1. β-Ga2O3, Se on the O site (Se_O), charge +2, on the O site with 3 Ga at 1.84 to 1.94 Å, atom: Ga with 3 O at 1.80 to 1.84 Å and 1 Se at 2.35 Å, 2.4 Å from the defect: DFT-r2SCAN ground-state q_Bader(Ga) 1.79 e, change in Ga Bader charge relative to the perfect crystal -0.12 e